Computed values

- TlVO(SO4)2 (space group P212121, no. 19): r2SCAN bulk modulus B 32 GPa
- Sc2SiSe (space group P4/mmm, no. 123): r2SCAN bulk modulus B 86 GPa
- Sc3Ru2PdSn3 (space group P-62m, no. 189): r2SCAN bulk modulus B 127 GPa
- LuCo3B2 (space group P6/mmm, no. 191): r2SCAN bulk modulus B 221 GPa